DFT results

Within HISS, Bi substituting for W in scheelite-type BaWO4 (space group I41/a) (1 in 4) (remark: doubtful: the cell isn't fully relaxed) is found to have a calculated largest spacing between adjacent energy levels near the Fermi level of 2.826 eV, a calculated energy gap between occupied and unoccupied states of 1.111 eV, a cell spin magnetic moment of 1 μ_B and a maximum local spin moment of 0.506 μ_B.
Neutral Cd on the Ge site (next to 6 Cd and 3 Yb) in YbCdGe (space group P31m) (27 atoms per supercell, pure elements as reference) was studied in r2SCAN (remark: doubtful: it includes the strain energy of another functional's geometry), where its defect formation enthalpy ΔHf equals 0.76 eV.
Mo substituting for Ag in Ag2CdGeS4 (space group Pmn21) (substituted fraction x = 1/8) was studied in r²SCAN+D3(BJ) (remark: doubtful: it includes the strain energy of another functional's geometry), where its substitution energy E_sub equals 2.23 eV.
Y3Ge2 (space group P4/mbm) was studied in PBEsol, where its average volume per atom equals 23.6 Å³ per atom.
A neutral K vacancy in KTlCl2 (space group R-3m) (28 atoms/cell) was studied in r2SCAN, where its average outward displacement of the defect's nearest neighbors equals 0.349 Å and its maximum change in position of a host atom equals 0.361 Å.
Within r2SCAN, the (110) surface of Pt3Ni5 (space group P4/mmm) (9.4 Å slab) is found to have a work function of 5.12 eV.
Sr2Pd4Zn5 (space group Fmmm) was studied in r2SCAN, where its average DOS within approximately ±0.4 eV of the Fermi level equals 0.341 states/eV per atom.
Within HSE06, the neutral S self-interstitial in FeSeS (space group P21/c) (24 atoms/cell) is found to have a maximum change in position of a host atom of 0.488 Å.
Within EAM (force field), the (100) surface of CoNiCu (space group P4/nmm) (3.7 Å slab) is found to have a surface energy per unit area of 2.04 J/m2.
Within PBEsol+SOC, Na2PuCl6 (space group C2/m) is found to have a calculated E_gap of 0.30 eV.
Within PBEsol, the (100) surface of ZrCuGa (space group Pnma) (12.9 Å film) is found to have a surface energy per unit area of 2.19 J/m2.
The (10-11) surface of HfZr2 (space group P6/mmm) (10.0 Å slab) was studied in r2SCAN, where its mean NN distance equals 2.912 Å, its geometric slab thickness excluding atomic radii equals 8.369 Å and its minimum interatomic distance equals 2.867 Å.
LaPd4Ge2 (space group P42/mnm) was studied in PET-OMat-S (machine-learned potential), where its Voigt–Reuss–Hill shear modulus equals 41.84 GPa, its E_Hill equals 112.5 GPa, its elastic tensor component C11 equals 155.6 GPa, its elastic tensor component C12 equals 94.79 GPa, its elastic tensor component C13 equals 105.9 GPa and its elastic tensor component C33 equals 168.5 GPa.
A neutral O vacancy in Zn3GaO4 (space group I-42m) (32-atom cell) was studied in r2SCAN, where its average DOS within approximately ±0.4 eV of the Fermi level equals 0.087 states/eV per atom.
A sheet of PbCdBr2I2 (space group C2/m) (N = 3 layers) was studied in PBEsol+D3(BJ), where its calculated minimum direct energy gap equals 2.731 eV.
Within SG4, LuGaC (space group P21/m) is found to have an average DOS within approximately ±0.4 eV of the Fermi level of 0.130 states/eV per atom.
Within PBEsol, a (001) film of Mg2ZnO3 (parent-cubic {100} orientation, with a thickness of about 13 Å) is found to have an E_vac − E_VBM of 5.08 eV.
The neutral vanadium self-interstitial in NbVI6 (space group P-31m) (24 atoms per supercell, pure elements as reference) was studied in r²SCAN+rVV10 (remark: doubtful), where its defect formation enthalpy ΔHf equals -0.24 eV.
Within PBEsol, the (100) surface of Ce2Pd2In (space group P4/mbm) (7.7 Å slab) is found to have a mean NN distance of 2.925 Å, a geometric slab thickness excluding atomic radii of 6.336 Å and a minimum interatomic distance of 2.851 Å.
Within HSE03, the (10-10) surface of Y3Sb2S (space group P-3m1) (14.4 Å slab) is found to have a work function of 3.39 eV.
Within r²SCAN+SOC, neutral vanadium on the Cu site in VCuGa2 (space group P4/mmm) (32 atoms per supercell, pure elements as reference) is found to have a defect formation enthalpy ΔHf of 0.40 eV.
Within r²SCAN+rVV10, Li2VF6 (space group P42/mnm) is found to have a maximum local spin moment of 0.835 μ_B.
The (10-10) surface of MnCoGe (space group P63/mmc) (13.9 Å slab) was studied in r2SCAN (remark: doubtful), where its work function equals 4.67 eV.
The (110) surface of ScHfRhCo (space group F-43m) (8.9 Å slab) was studied in HSE06, where its net magnetization equals 0.16 μB per atom.
N substituting for O (next to 4 La) in pyrochlore La2Ir2O7 (substituted fraction x = 1/28) was studied in r2SCAN, where its lattice parameter a equals 10.49 Å, its avg. dopant–NN distance (4 neighbors) equals 2.240 Å and its per-atom volume change ΔV/V0 equals 0.118 %.
Within PBEsol, a neutral Sb interstitial in HfZrSbAs (space group P-3m1) (32-atom cell) is found to have an average DOS within approximately ±0.4 eV of the Fermi level of 0.386 states/eV per atom.
Within HSE06, ZnTe (space group P6422) is found to have a calculated largest spacing between adjacent energy levels near the Fermi level of 1.286 eV and a calculated energy gap between occupied and unoccupied states of 1.286 eV. Experimentally, ZnTe (cubic, F-43m) has a band gap of 2.26 eV (300 K).
Within HISS, Li3Hg2In3Se6S2 (space group P1) is found to have an average volume per atom of 25.7 Å³ per atom.
The (110) surface of MnCu2In (space group Fm-3m) (8.6 Å slab) was studied in HSE06, where its average DOS within approximately ±0.2 eV of the Fermi level equals 0.321 states/eV per atom and its maximum local spin moment equals 4.528 μ_B.
Within r2SCAN, Na substituting for Ca in a sheet of CaTlBr3 (substituted fraction x = 1/6) is found to have a substitution energy E_sub of 3.93 eV.
The (010) surface of Ca6Pd5Ag (space group Cmmm) (14.9 Å slab) was studied in HSE06, where its calculated E_gap equals 0.00 eV.
Within HSEsol, CaMnF6 (space group C2/m) is found to have a net magnetization of 0.38 μB per atom.